First-principles data

Calculations on a surface Ge atom (bonded to O, 2 Si and Ge; 3.0 Å below the adsorbate-free surface's top heavy atom) beside intact adsorbed RuO4 on Si0.5Ge0.5(100), with OH on each dimer's Si and H on its Ge, on alternate sides of the row (coverage 0.82 per nm²) with r2SCAN on r2SCAN+rVV10 geometries (remark: one random arrangement of the alloy; at best metastable, as a reacted form is lower; a bond of the surface opens) yield a Bader charge of Ge (ground state) of 0.12 e and a Bader charge of Ge (with the core hole, counting its charge) of -0.24 e.
Calculations on interstitial germanium diffusion in hexagonal vanadium nitride (VN) (P6̄m2) with r2SCAN meta-GGA yield a Bader charge of Ge (at the transition state) of 1.01 e, a magnetic moment of Ge (at the transition state) of 0 μB, a relaxation volume (at the transition state) of 21.3 Å³, a shortest Ge-N distance (at the transition state) of 1.73 Å and a shortest Ge-V distance (at the transition state) of 2.10 Å.
With r2SCAN on r2SCAN+rVV10 geometries, we obtain for a surface Ge atom (bonded to 3 Ge, and to N of the adsorbate; 0.4 Å below the adsorbate-free surface's top heavy atom; one of 3 alike) beside reacted Sn(NMe2)4 (split into C6H18N3Sn (on Ge) and C2H6N (on Ge)) on bare Ge(100), with buckled dimers (p(2×2)) (coverage 0.78 per nm²) (remark: other products may be lower) a Bader charge of Ge (ground state) of 0.53 e, a Bader charge of Ge (with the core hole, counting its charge) of 0.29 e and a range of the initial-state Ge 3d5/2 shifts over the like atoms (highest less lowest) of 0.28 eV.
Calculations on an extra Ge atom in amorphous MoN (relaxed from the largest voids, mean over sites) with r2SCAN meta-GGA (remark: a learned potential made the glass) yield a Bader charge of Ge (at rest) of 0.36 e, a Bader volume of Ge (at rest) of 15.1 Å³, a magnetic moment of Ge (at rest) of 0 μB and a distance from Ge to its nearest atom (at rest) of 2.05 Å.
Calculations on a germanium dopant on a nitrogen site in orthorhombic molybdenum nitride (MoN) (Pnma) with r2SCAN meta-GGA yield a Bader charge of Ge of -0.56 e, a magnetic moment of Ge of 0 μB, a relaxation volume of 12.9 Å³, a shortest Ge-Mo distance of 2.34 Å and a shortest Ge-N distance of 2.87 Å.